When Ta$_2$MoTe$_6$ (space group No. 12) is calculated with vdW-DF2, the atomic volume is 31.1 Å3/atom. We ran HSE06+D3(BJ) on 3R-tantalum(IV) sulfide and found that its average DOS within approximately ±0.2 eV of the Fermi level is 0.515 states/eV per atom. We ran HSE06 on AgMnPO$_5$ (space group No. 2) and found that its net magnetization is 0.00 μ_B/atom. When Ba$_2$TiSnO$_6$ (space group No. 123) (+5.4% [001]/[110] shear strain) is calculated with PBEsol0, the theoretical min. direct gap is 5.106 eV.